First-principles data

UBa2K3O6 (C2/m, #12) was studied in r²SCAN+U, where its computed band gap equals 2.44 eV.